DFT results

compound, space group, functional, remark, net spin moment [μ_B/atom]
TaMg2N3, Cmc2_1, r2SCAN+rVV10, -, 0.00
SnCd7Mg8Te8Se8, P1, HSEsol, -, 0.00
HgTl2SiSe4, I-42m, r2SCAN+rVV10, -, 0.00
Cu7PbSr8F32, Immm, r2SCANh, the magnetic order is undecided, 0.02